Calculated properties

crystal, symmetry, case, functional, remark, result
Si3N4, -, "N primary knock-on atom (PKA), β-Si3N4, 182-atom supercell, T = 0 K, single 20.6 eV recoil event, site not on a 3-fold axis, coordinated by 3 Si, initial velocity ≈3° from directly away from one bonded atom, 54° from the vector to a bonded atom and 93° from [0001], N lying 4.2 Å along and 0.2 Å off the recoil line", r2SCAN molecular dynamics, -, potential energy over the perfect crystal's (at 2.72 fs) 2.95 eV; potential energy over the perfect crystal's (at 3.44 fs) 4.21 eV; potential energy over the perfect crystal's (at 5.79 fs) 7.73 eV; potential energy over the perfect crystal's (at 8.5 fs) 9.94 eV; potential energy over the perfect crystal's (at 11.61 fs) 11.59 eV; potential energy over the perfect crystal's (at 17.96 fs) 15.05 eV
Ge, Fd-3m, "recoiling Ge atom, bonded to 4 Ge, 144-atom cell at 0 K, kicked along [-1 -0.32 -0.49], 54° from pointing at a bonded neighbour, on a line that passes 0.6 Å from the Ge atom 4.7 Å ahead, one trajectory after a recoil of 14.3 eV", PBEsol on r2SCAN geometries, not checked against measurements, potential energy over the perfect crystal's (at the trajectory's highest frame) 10.02 eV
SiGe, F-43m, "recoiling Si atom, bonded to 4 Ge, 144-atom cell at 0 K, kicked along [0.27 -0.77 1], 48° from pointing at a bonded neighbour, on a line that passes 1.0 Å from the Si atom 3.8 Å ahead, one trajectory after a recoil of 11.9 eV", r²SCAN, not checked against measurements, potential energy over the perfect crystal's (at the trajectory's highest frame) 10.10 eV
aluminum oxide (Al2O3), -, "O primary knock-on atom (PKA), corundum structure, PKA coordinated by 4 Al, 190-atom supercell, T = 0 K, recoil direction about 3° from [-1010] and 48° from the direction to a bonded neighbor, impact parameter 0.1 Å with the O atom 2.5 Å ahead, single trajectory at a PKA energy of 22.6 eV", RPBE on r2SCAN geometries, not checked against measurements, potential energy over the perfect crystal's (at the trajectory's highest frame) 16.98 eV
SiO2, -, "recoiling O atom, α-quartz structure, bonded to 2 Si, 180-atom cell at 0 K, kicked along [-0.02 0.02 0.01 -1], 43° from pointing at a bonded neighbour, on a line that passes 1.1 Å from the Si atom 1.2 Å ahead, one trajectory after a recoil of 22.6 eV", r2SCAN molecular dynamics, -, potential energy over the perfect crystal's (at 313.57 fs) 12.44 eV
cubic Si, Fd-3m, "Si primary knock-on atom (PKA), E_PKA = 14.3 eV, one run, T = 0 K, 144 atoms, CN = 4 (Si), initial velocity along [1 0.47 0.85], 16° off the PKA→bonded neighbor vector, impact parameter b = 0.7 Å to Si 2.3 Å ahead", HSE06 on r2SCAN geometries, not checked against measurements, potential energy over the perfect crystal's (at the trajectory's highest frame) 12.68 eV
hexagonal aluminum nitride (AlN), P63mc, "Al primary knock-on atom (PKA), wurtzite structure, bonded to 4 N, 192-atom cell at 0 K, kicked along [-0.7 1 -0.3 0.12], 50° from pointing at a bonded neighbour, on a line that passes 0.8 Å from the Al atom 3.0 Å ahead, one trajectory after a recoil of 39.1 eV", r²SCAN, not checked against measurements, potential energy over the perfect crystal's (at the trajectory's highest frame) 29.25 eV
hexagonal SiC, P63mc, "C primary knock-on atom (PKA), 4H polytype, on one of the polytype's inequivalent sites, bonded to 4 Si, 192-atom cell at 0 K, kicked about 3° off [11-20], 36° from pointing at a bonded neighbour, on a line that passes 0.2 Å from the C atom 3.1 Å ahead, one trajectory after a recoil of 20.6 eV", HSE06 on r2SCAN geometries, not checked against measurements, potential energy over the perfect crystal's (at the trajectory's highest frame) 17.90 eV